Computed values

[r2SCAN+U+rVV10] LiTiCl3 in F222: maximum on-site magnetic moment = 1.54 μB, μ_0M = 0.00 T, energy of the lowest non-ferromagnetic order relative to the ferromagnetic state = -26.3 meV per magnetic atom
[r2SCAN+rVV10] CoCl2 in Imma, orthorhombic: maximum on-site magnetic moment = 2.60 μB, μ_0M = 0.57 T, energy of the lowest non-ferromagnetic order relative to the ferromagnetic state = 7 meV per magnetic atom; vs measured: CoCl2 (rhombohedral, R-3m): ordered moment = 3.1 μB (for Co, neutron diffraction)